Simulation summary

clean amorphous InGaZnO4 surface, surface Zn atom (bonded to 3 O, and to N of the adsorbate; 1.2 Å below the adsorbate-free surface's top heavy atom) beside reacted Ti(NMe2)4 (split into C6H18N3Ti (on O and Zn) and C2H6N (on Ga)), adsorbate coverage of 0.86 per nm²; r²SCAN on r²SCAN+rVV10 geometries (remark: one small patch, and a learned potential made the glass; other products may be lower); Bader charge of Zn (ground state): 1.24 e; Bader charge of Zn (with the core hole, counting its charge): 1.81 e